First-principles data

1. bare monoclinic HfO2(-111), band of the rock of CH3 bonded to N (mixed with the antisymmetric N-C stretch of CH3 bonded to N; the 3rd highest in wavenumber of 3 such; 5 modes per cell) at the reacting site after the step SiMe2(NMe2)2 → SiMe2(NMe2)* + NMe2*, 1.3 nm² cell: rev-vdW-DF2 (remark: such values missed their lab check in r2SCAN+rVV10; the product may have lower forms) intensity-weighted ⟨ν̃_harm⟩ 1090 cm^-1
2. bare Al(111) surface, band of the bend of CH bonded to two C and Ru (the 5th highest in wavenumber of 6 such; 2 modes per cell) at the reacting site after the step RuCp2 → Ru(C5H5)* + C5H5*, slab model with a cell area of 1.1 nm²: DFT-PBEsol (remark: not checked against measurements; the product may have lower forms) out-of-plane IR intensity per cell 0.1 km/mol
3. bare Si0.5Ge0.5(100), with buckled dimers (p(2×2)), C atom (bonded to 3 H and C; one of 2 alike) of intact adsorbed acetylacetone (enol), coverage 0.82 per nm²: PBEsol ΔSCF on r²SCAN+rVV10 geometries (remark: one random arrangement of the alloy) binding energy E_b of the carbon 1s level with respect to the vacuum level of the surface without adsorbates (calibrated to one measured line) 289.58 eV
4. amorphous multicomponent oxide with In, Ga and Zn cations in a mole ratio of 10:1:1, Zn atom (bonded to 4 O; 2.74 Å from the defect) at an O vacancy holding one H (charge -1; as H on metal; the missing O was bonded to 4 In; nearest metals In at 1.7 Å, In at 1.9 Å, In at 2.6 Å, In at 2.6 Å and In at 4.0 Å): HSE06 on r²SCAN geometries (remark: such values missed their lab check; a learned potential made the glass; it may ionize in a larger cell; metals trap two of the electrons, and in HSE06 such forms are almost never as stable as charge +1) ⁶⁷Zn quadrupole coupling constant (C_Q) -16.8 MHz